rev-vdW-DF2 gives the reaction Ir(C2H4)2(acac)* → Ir(C2H4)(acac)* + C2H4* on Ir(111) precovered with 5.6 NH per nm² (1.61 nm² cell, acac: acetylacetonate) (remark: the layer has a lower arrangement that the search missed; the layer rearranges into a higher form than its reference, and a lower one may exist; the search may have missed a lower arrangement of the layer) an Ir-C bond length in the transition state (breaking bond) of 3.08 Å, a TS imaginary mode frequency with a frozen slab (absolute value) of 65 1/cm, a net QTAIM charge on the adsorbate in the transition state of -0.44 e and a zero-point vibrational energy correction to the forward reaction barrier of -0.11 eV.